| Formula | Space group | System | Theory | Remark | Relaxation volume (charge +2, Fermi level at the valence band top) [Å³] | Relaxation volume (charge +2, Fermi level at the conduction band bottom) [Å³] |
|---|---|---|---|---|---|---|
| beta-Ga$_2$O$_3$ | C2/m | (Fe$_{\mathrm{Ga}}$ + Si$_{\mathrm{Ga}}$) complex, ground-state configuration in each charge state | HSE06 | the pair may not be bound; not checked against measurements | -5.2 | 9.6 |